{"compound": "V2YLaO8", "space_group": "I-4m2, No. 119", "method": "DFT-LDA", "ΔH_f [eV per atom]": -3.34}
{"compound": "HgNa2S2", "space_group": "I4/mmm, No. 139", "method": "HSE06 hybrid DFT", "calculated energy band gap [eV]": 2.61}
{"compound": "InHg2AgTeSe3", "space_group": "Cm, No. 8", "method": "PET-MAD-S 1.6 (machine-learned potential)", "transverse acoustic velocity v_T in polycrystalline form [km/s]": 1.341, "Debye temperature (elastic) [K]": 144.5}
{"compound": "In2AuPd", "space_group": "P-3m1, No. 164", "system": "(0001) biaxial strain, ε = -1.5%", "method": "r2SCAN-L", "atomic volume [Å^3/atom]": 21.5}